{"compound": "Sr5GeP2", "space_group": "P6_3/mmc", "method": "DFT-r2SCAN", "formation energy [eV per atom]": -0.82}
{"compound": "BaIn2O4", "space_group": "Fd-3m", "method": "DFT-r2SCAN", "formation energy [eV per atom]": -2.11}
{"compound": "Nb5Sn3", "space_group": "I4/mcm", "method": "DFT-r2SCAN", "formation energy [eV per atom]": -0.19}
{"compound": "Mo5Si2", "space_group": "P2", "method": "DFT-r2SCAN", "formation energy [eV per atom]": -0.30}
{"compound": "LuGa4", "space_group": "I4/mmm", "method": "DFT-r2SCAN", "formation energy [eV per atom]": -0.36}
{"compound": "Li2AgF6", "space_group": "C2/m", "method": "DFT-r2SCAN", "formation energy [eV per atom]": -1.96}
{"compound": "CeVO4", "space_group": "C2/m", "method": "DFT-r2SCAN", "formation energy [eV per atom]": -3.08}
{"compound": "TiSiTe3", "space_group": "P-1", "method": "DFT-r2SCAN", "formation energy [eV per atom]": -0.51}
{"compound": "V2OCl4", "space_group": "P2_1/m", "method": "r²SCAN+U+rVV10", "formation energy [eV per atom]": -1.68}
{"compound": "LaBiO2", "space_group": "P-1", "method": "r²SCAN+rVV10", "formation energy [eV per atom]": -2.59}
{"compound": "CoZn2In", "space_group": "P-421m", "method": "DFT-r2SCAN", "formation energy [eV per atom]": -0.01}
{"compound": "BaZnO", "space_group": "P4/nmm", "method": "DFT-r2SCAN", "formation energy [eV per atom]": -1.69}
{"compound": "HgTeS3", "space_group": "P3_1", "method": "DFT-r2SCAN", "formation energy [eV per atom]": -0.04}
{"compound": "GaTi3O6", "space_group": "Pmma", "method": "r²SCAN+U", "formation energy [eV per atom]": -2.93}
{"compound": "BeGe2P2", "space_group": "P1", "method": "r²SCAN+rVV10", "formation energy [eV per atom]": -0.23}
{"compound": "SnMo2O5", "space_group": "Cc", "method": "r²SCAN+rVV10", "formation energy [eV per atom]": -1.82}
{"compound": "Ca4GeSi4O14·5H2O", "space_group": "P1", "method": "r²SCAN+rVV10", "formation energy [eV per atom]": -2.28}
{"compound": "P4S10", "space_group": "R3", "lab value": "P2S5 (P-1): formation enthalpy -186 kJ/mol, or -0.275 eV/atom", "method": "r²SCAN+D4", "formation energy [eV per atom]": -0.18}
{"compound": "Au6AlSi", "space_group": "C2", "method": "DFT-r2SCAN", "formation energy [eV per atom]": -0.08}
{"compound": "CsBeVS3", "space_group": "P2_1/m", "method": "DFT-r2SCAN", "formation energy [eV per atom]": -1.26}
{"compound": "Ga2ZrO3", "space_group": "P2_1/c", "method": "DFT-r2SCAN", "formation energy [eV per atom]": -2.42}
{"compound": "Sc2Ag", "space_group": "I4/mmm", "method": "DFT-r2SCAN", "formation energy [eV per atom]": -0.16}
{"compound": "La3Mg6Sb7O28", "space_group": "P-1", "method": "DFT-r2SCAN", "formation energy [eV per atom]": -2.34}
{"compound": "TiTa3C", "space_group": "P2_1/m", "method": "DFT-r2SCAN", "formation energy [eV per atom]": -0.33}